Computed values

According to LDA, the (110) surface plane of cubic PuBi (plutonium monobismuthide) (Fm-3m) (13.4 Å slab) (remark: not the ground state; doubtful: it includes the strain energy of another functional's geometry) has a γ_surf of 1.13 J m-2.
According to BEEF-vdW, the (10-10) surface of NbNi2 (P63/mmc) (4.1 Å film) has a near-Fermi-level density of states (DOS, window half-width ≈ 0.2 eV) of 1.514 states/eV per atom.
At the HSE06 level, monoclinic SnY2Te4 (001) (C2/m) (6.8 Å slab) shows a computed band gap E_g of 0.00 eV.
According to PBEsol, tetragonal CoUP2 (100) (P4/nmm) (7.3 Å slab) has a magnetic moment per atom of 0.28 μ_B/atom.